Computed values

Calculations on HgK₂Rb₂Sb₂ [No. 166] with r2SCAN+rVV10 (remark: without LO-TO splitting) yield a highest zone-center phonon frequency of 190 cm-1.
With DFT (r2SCAN), we obtain for Li₂TeO₄ (lithium tellurate) [No. 91] (remark: without LO-TO splitting) a highest zone-center phonon frequency of 787 cm-1.
With DFT (r2SCAN), we obtain for K₂MgO₇V₂ [No. 136] a rms displacement at 298 K (K, c) of 0.132 Å, a rms displacement at 298 K (K, perpendicular to c) of 0.181 Å, a rms displacement at 298 K (Mg, c) of 0.120 Å, a rms displacement at 298 K (Mg, perpendicular to c) of 0.103 Å, a rms displacement at 298 K (V, c) of 0.102 Å and a rms displacement at 298 K (V, perpendicular to c) of 0.098 Å.
With DFT (r2SCAN), we obtain for GaZrSbO6 [P42nm] (at 300 K) a cubic forces at classical thermal displacements percent of harmonic of 14, a four phonon percent of heat carrying phonons scattering of 4 and a tunnelling percent of conductivity of 6.
Calculations on GaMnNbO₆ [No. 102] (at a temperature of 600 K) with r2SCAN+U yield a lattice thermal conductivity within one 100 nm grain (a) of 3.7 W/(m K), a lattice thermal conductivity within one 100 nm grain (b) of 3.7 W/(m K) and a lattice thermal conductivity within one 100 nm grain (c) of 3.8 W/(m K).
With r2SCAN+rVV10, we obtain for C12H24CaCl2N6O7 [C2] a mean on site force constant (Ca) of 145 N/m, a mean on site force constant (C) of 830 N/m, a mean on site force constant (O) of 475 N/m, a mean on site force constant (N) of 813 N/m, a mean on site force constant (H) of 246 N/m and a mean on site force constant (Cl) of 41 N/m.
Calculations on Ti2CN [R-3m] with DFT (r2SCAN) yield a rms displacement along one axis at 0 K (Ti) of 0.037 Å, a rms displacement along one axis at 0 K (C) of 0.049 Å and a rms displacement along one axis at 0 K (N) of 0.049 Å.
Calculations on ordered Mg₀.₂₅Cd₀.₂₅Zn₀.₅S [No. 121] with DFT (r2SCAN) yield a highest phonon frequency of 401 cm-1, a highest longitudinal phonon frequency at gamma of 401 cm-1, a mean phonon frequency of 212 cm-1, a Debye temperature of the mean phonon frequency of 406 K, a widest phonon gap of 31 cm-1 and a zero point energy of 39.3 meV/atom.